Within PET-OMat-S (machine-learned potential), FeNi2Au (space group R-3m) (remark: without LO-TO splitting) is found to have a highest-frequency Γ mode without LO–TO splitting of 289 cm-1.